{"formula": "YInS2", "sg": "R-3m", "xc": "optB88-vdW", "hole eff. mass (directional harmonic avg.) [mₑ]": 0.310, "Voigt–Reuss–Hill shear modulus [GPa]": 26.43, "Young's modulus E in the Hill approximation [GPa]": 66.88, "C11 [GPa]": 87.14, "C12 [GPa]": 24.04}
{"formula": "Cu2HgSnSSe3", "sg": "Cm", "xc": "PET-MAD-S 1.6 (machine-learned potential)", "Voigt–Reuss–Hill shear modulus [GPa]": 21.11, "Young's modulus E in the Hill approximation [GPa]": 56.63, "highest zone-center phonon frequency of the computed cell [cm-1]": 297.7, "νH": 0.342, "longitudinal wave speed cL in a polycrystal [km s⁻¹]": 3.752, "transverse elastic wave velocity in the polycrystal [km s⁻¹]": 1.841}
{"formula": "AgCuSn", "sg": "P-6m2", "xc": "r²SCAN-L", "ΔEf [eV atom⁻¹]": 0.19}
{"formula": "Sc5AlN6", "sg": "Pmmm", "xc": "AM05", "remark": "doubtful: it includes the strain energy of another functional's geometry", "ΔEf [eV atom⁻¹]": -2.02}
{"formula": "rutile VO₂", "sg": "P4₂/mnm", "case": "-0.75% isotropic strain within the (110) plane", "xc": "HSE06 hybrid DFT", "remark": "doubtful: the result may have an error that comes from the set-up or the analysis", "lowest Γ-point phonon frequency excluding acoustic modes (imaginary reported as negative) [cm-1]": -377.7}
{"formula": "Fe₆SnGe", "sg": "P4/mmm", "xc": "DFT-LDA", "ΔEf [eV atom⁻¹]": -0.01}
{"formula": "LaPdNiZn", "sg": "R3m", "xc": "MS1", "electronic DOS in a window of about ±0.2 eV centered on the Fermi energy [states/eV per atom]": 0.473, "average vF [10⁵ m/s]": 4.525}
{"formula": "Hf3Se2S3Te", "sg": "P1", "xc": "rVV10", "remark": "doubtful", "electron effective mass m* [mₑ]": 0.52}